First-principles data

- amorphous InGaZnO4 with a low mass density of 4.75 g cm⁻³, O atom (bonded to 2 In and 1 Zn at 2.00 to 2.09 Å), non-defective cell, melt-quench realization 6: HSE06 on r²SCAN geometries (remark: such values missed their lab check; a learned potential made the glass) ¹⁷O quadrupole coupling constant (C_Q) 4.97 MHz
- a-Si2N2O, reaction Si-O + H2O → Si-OH + H-O of one molecule with one Si-O bond, one bond chosen as representative, 1.64 Å long, coordination 1 O + 3 N at the attacked Si and 2 Si at the leaving O, angle at that O 114°: PBE0-D3(BJ) on r²SCAN+rVV10 geometries (remark: a learned potential made the glass; the attacked bond doesn't fully break) calculated supercell bandgap at the Γ point in the transition state 5.03 eV, calculated E_g (supercell, Γ, product state) 5.00 eV
- CH3O adsorbed on Mo/Si-terminated tetragonal MoSi2(110): RPBE//rev-vdW-DF2 (remark: the same calculation in rev-vdW-DF2 missed its lab check) energy of formation from CH4(g), H2O(g) and H2(g) 0.85 eV
- amorphous InGaZnO_x (In/Ga/Zn molar ratio 2/3/1), H on metal at an O vacancy holding one H (charge +1): HSE06 on r²SCAN geometries (remark: such values missed their lab check, which had only other elements; a learned potential made the glass; some sites include a lasting rearrangement of the glass) ²H C_Q magnitude (mean of 6 sites) 0.080 MHz, ²H C_Q magnitude (min. of 6 sites) 0.063 MHz, max. absolute ²H QCC (C_Q, 6 sites) 0.102 MHz, ²H C_Q magnitude std. dev. (1σ, 6 sites) 0.016 MHz
- AlH2(hfac)(ads) on Ru(0001), hfac: hexafluoroacetylacetonate: r²SCAN+rVV10//rev-vdW-DF2 (remark: the same calculation in rev-vdW-DF2 missed its lab check; some starts fell apart, so it may be short-lived) binding energy to the surface (negative if bound) -4.55 eV, formation energy E_f with respect to solid aluminum and gaseous H2O, CH4, HF and H2 5.04 eV
- the gas-phase dissociative ionization e⁻ + SiMe(OH)3 → Si(OH)3⁺ + CH3 + 2 e⁻: B2GP-PLYP-D3(BJ)//ωB97X-D3(BJ) (remark: not checked against measurements) minimum energy thermochemically required for the reaction at 0 K 10.73 eV
- α-Ca: RPBE + Boltzmann transport resistivity due to electron-phonon scattering at 295 K 6.57 micro-ohm cm, resistivity due to electron-phonon scattering at 373 K 8.37 micro-ohm cm, resistivity due to electron-phonon scattering at 673 K 14.8 micro-ohm cm
- bimolecular gas-phase abstraction step SiH3 + TiF4 → SiH3F + TiF3: ωB97X-D3(BJ) change in entropy from reactants to products at 298 K and 1 bar 16.4 J/(mol K), reaction zero-point energy change ΔE_ZPE 6.9 kJ mol⁻¹